Simulation summary

Compound & Symmetry & System & Method & Calculated Kane energy at the minimum direct band gap [eV] \\
\hline
BiSnBr$_2$ & P2$_1$/m, monoclinic & gap: HSE06, wavelength: 589, thickness: 500 & r²SCAN+rVV10 & 0.63 \\
Rb2TeSe4 & C2/m & gap: G0W0, wavelength: 589, thickness: 500 & r²SCAN+rVV10 & 0.46 \\
cubic Ca$_2$Si & - & gap: HSE06, wavelength: 589, thickness: 500 & r2SCAN & 1.00 \\
CuGe4P3 & Pc & gap: HSE06, wavelength: 589, thickness: 500 & r2SCAN & 0.00 \\